First-principles data

According to HSE06, SrCuScTe3 (Cmcm) has a calculated least direct gap of 1.21 eV.
According to r²SCAN, KAlSe2 (I-42d) has a calculated band gap of 3.37 eV.